DFT-HSE06 gives the (110) face of cubic CrCs₂F₆ in #225 (12.6 Å thick layer) an electron affinity χ of 5.63 eV.
rev-vdW-DF2 predicts that a 2D slab of hexagonal LaFI₂ in #194 (1L nanosheet) has an electron affinity χ of 3.96 eV.
DFT-r2SCAN gives a neutral sulfur vacancy (VS) (site 1 of 4) in a sheet of PtHf₃S₈ (supercell of 36 atoms) an electron affinity χ of 5.70 eV.
TASK predicts that a 2D slab of trigonal Na₂H₆PtO₆ in #147 (2-layer) has an electron affinity χ of 1.05 eV.
DFT-r2SCAN gives a 2D slab of HgPF₆Br (remark: doubtful) an electron affinity χ of 7.28 eV.
DFT-r2SCAN predicts that the (010) face of monoclinic Ga₂InPSb₂ in #8 (8.5 Å thick layer) has an electron affinity χ of 3.82 eV.
DFT-PBEsol predicts that the (110) face of monoclinic Sc₄GeTe₄ in #12 (3.8 Å thick layer) has an electron affinity χ of 4.32 eV.
DFT-PBEsol gives the (100) face of triclinic ScSeS in #2 (14.9 Å thick layer) an electron affinity χ of 4.14 eV.
HISS gives the (100) face of tetragonal LiNa₂PSe₄ in #82 (10.7 Å thick layer) an electron affinity χ of 3.48 eV.
r2SCAN+rVV10 predicts that the (010) face of monoclinic Ga₆P₅Sb in #8 (11.7 Å thick layer) has an electron affinity χ of 4.30 eV.
rVV10 predicts that a 2D slab of trigonal PoSbBr in #156 (1L nanosheet) (remark: doubtful) has an electron affinity χ of 5.39 eV.
r2SCAN+D3(BJ)-ATM gives the (010) face of orthorhombic AlYO₃ in #26 (11.3 Å thick layer) an electron affinity χ of 2.08 eV.
HISS gives the (001) surface of Gd2SCl4 in C2/c (3.4 Å film) an electron affinity χ of 2.88 eV.
mTASK predicts that a 2D slab of monoclinic Pt₂SnO₆ in #12 (2-layer) has an electron affinity χ of 4.52 eV.
mBEEF gives the (010) face of monoclinic HgAg₂GeS₃Te in #8 (8.0 Å thick layer) an electron affinity χ of 4.61 eV.
r2SCAN-L gives a 2D slab of rhombohedral SnMgSi₂O₆ in #146 (1L nanosheet) (remark: doubtful) an electron affinity χ of 0.68 eV.